{"formula": "Hf2N4NbV", "sg": "C2/m", "xc": "DFT (PBEsol)", "average DOS within approximately ±0.2 eV of the Fermi level [states/eV per atom]": 0.398, "spin polarization P close to the Fermi level [%]": -3.19, "largest atomic spin magnetic moment [Bohr magnetons]": 0.428}
{"formula": "zinc blende Si0.5Ge0.5", "sg": "F-43m", "xc": "DFT (PBE)", "mass density [g/cm3]": 3.817, "mean nearest-neighbour (NN) spacing [Å]": 2.423, "lattice constant a [Å]": 5.596, "⟨dNN⟩ (Si site, 4-fold coordination) [Å]": 2.423}
{"formula": "Ag2Br6Sn", "sg": "Fm-3m", "xc": "DFT (r2SCAN)", "effective mass of electrons [m_0]": 0.48}
{"formula": "HORb", "sg": "Cmcm", "xc": "HSE06@PBE", "theoretical direct band gap [eV]": 4.975}
{"formula": "Ti2NbVO8", "sg": "Pmmm", "xc": "PET-OMat-S (machine-learned potential)", "lowest ω_opt(Γ) (< 0 if imaginary) [cm⁻¹]": -238.0}
{"formula": "In8As5Sb3", "sg": "Pm", "case": "-1.5% biaxial strain in the (100) plane", "xc": "PET-OMat-S (machine-learned potential)", "strain energy Es [meV atom⁻¹]": 3.922, "average of the two in-plane principal stresses (tension taken as positive) [GPa]": -1.294}
{"formula": "Cd2S3Zn", "sg": "C2", "case": "+2% biaxial strain in (001), no Poisson relaxation", "xc": "PET-OMat-S+D3(BJ) (machine-learned potential)", "strain energy Es [meV atom⁻¹]": 7.817, "average of the two in-plane principal stresses (tension taken as positive) [GPa]": 2.597}
{"formula": "Sc2ZnO4", "sg": "R3m", "xc": "rigid-ion Morse (force field)", "volume [A^3/atom]": 12}